CsCd2InCl6 (Cmcm)
functional: r²SCAN+rVV10
average volume per atom: 27.0 A^3/atom

Li2CaSn (Fm-3m)
functional: r2SCAN
abs. cross section per particle volume (small sphere in water, 400–700 nm): 8.7 μm²/μm³
abs. cross section per particle volume (small sphere in water, 700–1350 nm): 3.0 μm²/μm³

Zn2MnO3 (Cc)
functional: r²SCAN+U
EFG V_zz (Mn): 0.66 ×10²¹ V/m²
(V_xx − V_yy)/V_zz at the Mn site: 0.64
magnitude of C_Q(Mn): 5.30 MHz
highest Mn NQR frequency: 1.49 MHz

Gd6IrCl10 (P-1)
functional: r²SCAN+rVV10
size of the spin moment per gadolinium atom with spin-orbit interaction included: 7.00 μ_B

Mo2Rh3Zn (P4/mmm)
functional: r2SCAN
ε′(633 nm): -2.4
imaginary dielectric function ε_2(633 nm): 37

Cs7NbIn3As5 (P-1)
functional: r²SCAN+rVV10
EFG V_zz (Nb): -2.16 ×10²¹ V/m²
(V_xx − V_yy)/V_zz at the Nb site: 0.15
magnitude of C_Q(Nb): 16.7 MHz
highest Nb NQR frequency: 2.79 MHz

Cs2U3TaO12 (C2/m)
functional: r²SCAN+U
EFG V_zz (Cs): 0.54 ×10²¹ V/m²
(V_xx − V_yy)/V_zz at the Cs site: 0.41
magnitude of C_Q(Cs): 0.045 MHz
highest Cs NQR frequency: 0.009 MHz
EFG V_zz (Ta): -3.66 ×10²¹ V/m²
(V_xx − V_yy)/V_zz at the Ta site: 0.77

Y2Mg3In3 (Pmmm)
functional: r2SCAN
shortest Y–In bond length: 3.19 Å
first-neighbor distance r(Mg–Mg): 3.21 Å
shortest Mg–In bond length: 3.22 Å

KLiMnBr4 (P21/m)
functional: r²SCAN+U+rVV10
calculated min. direct gap: 4.12 eV

TiCoNiPt (Pmmm)
functional: r2SCAN
mean Bader charge on titanium atoms: 1.53 e
mean Bader charge on cobalt atoms: -0.09 e
mean Bader charge on nickel atoms: -0.23 e
mean Bader charge on platinum atoms: -1.21 e

AgAlCl4 (I-4)
functional: r²SCAN+rVV10
EFG V_zz (Ag): 0.79 ×10²¹ V/m²
(V_xx − V_yy)/V_zz at the Ag site: 0.00
EFG V_zz (Al): 0.29 ×10²¹ V/m²
(V_xx − V_yy)/V_zz at the Al site: 0.00
magnitude of C_Q(Al): 1.02 MHz
highest Al NQR frequency: 0.306 MHz

MgCrV(PO4)2F2 (P-1)
functional: r²SCAN+U
magnitude of C_Q(Cr): 17.6 MHz
highest Cr NQR frequency: 8.83 MHz
EFG V_zz (V): -3.53 ×10²¹ V/m²
(V_xx − V_yy)/V_zz at the V site: 0.87
magnitude of C_Q(V): 4.44 MHz
highest V NQR frequency: 0.874 MHz

Rb2CdSnBr6 (R-3)
functional: r²SCAN+rVV10
E_above_hull: 39 meV atom⁻¹
cohesive energy: 2.90 eV/atom
mass density: 4.26 g cm⁻³
formation energy per atom including spin-orbit coupling: -1.354 eV/atom

TiCrGaC (P6_3mc)
functional: r2SCAN
EFG V_zz (C): 0.23 ×10²¹ V/m²
(V_xx − V_yy)/V_zz at the C site: 0.78

BiBO3 (P2/c)
functional: r2SCAN
EFG V_zz (Bi): 13.8 ×10²¹ V/m²
(V_xx − V_yy)/V_zz at the Bi site: 0.48
magnitude of C_Q(Bi): 141 MHz
highest Bi NQR frequency: 23.0 MHz
EFG V_zz (B): 3.09 ×10²¹ V/m²
(V_xx − V_yy)/V_zz at the B site: 0.20

Na9CeSi4S12 (C2)
functional: r2SCAN
formation enthalpy: -1.34 eV/atom

CaCoC (P-1)
functional: r2SCAN
EFG V_zz (Ca): -3.97 ×10²¹ V/m²
(V_xx − V_yy)/V_zz at the Ca site: 0.92
magnitude of C_Q(Ca): 3.92 MHz
highest Ca NQR frequency: 0.762 MHz
EFG V_zz (Co): -6.50 ×10²¹ V/m²
(V_xx − V_yy)/V_zz at the Co site: 0.04

ScOs3B4 (Cmcm)
functional: r2SCAN
per-atom electron population of the occupied Sc(3d) states: 1.8
mean energy of the filled scandium 3d states measured from the Fermi level: -3.17 eV
per-atom electron population of the occupied Os(5d) states: 6.8
mean energy of the filled osmium 5d states measured from the Fermi level: -4.04 eV
per-atom electron population of the occupied B(2p) states: 2.5
mean energy of the filled boron 2p states measured from the Fermi level: -5.14 eV

KNaWF6 (P-31c)
functional: r²SCAN+U
formation enthalpy: -2.92 eV/atom

C8H12Cl3N5Os (C2/c)
functional: HSE06
calculated min. direct gap: 3.32 eV
calculated electronic band gap E_g with SOC included: 3.26 eV
calculated E_g^dir (with SOC): 3.26 eV

Nb12RhPt3 (Pmmm)
functional: r2SCAN
hyperbolic spectral bandwidth Δ(ħω): 0.00 eV
interband ε_2 averaged over 800–2500 nm: 71

AgAu3ZnGa (P2_1/m)
functional: r2SCAN
EFG V_zz (Ga): 4.09 ×10²¹ V/m²
(V_xx − V_yy)/V_zz at the Ga site: 0.43
magnitude of C_Q(Ga): 16.9 MHz
highest Ga NQR frequency: 8.70 MHz

La2Zn2Al (Cmmm)
functional: r2SCAN
interband ε_2 at 0.5 eV: 46
interband ε_2 at 0.75 eV: 41
interband ε_2 at 1 eV: 33
interband ε_2 at 1.25 eV: 27
interband ε_2 at 1.5 eV: 27
interband ε_2 at 2 eV: 20

CoAuS2 (P2/c)
functional: r²SCAN with spin–orbit coupling
E_g (r2SCAN+SOC): 0.12 eV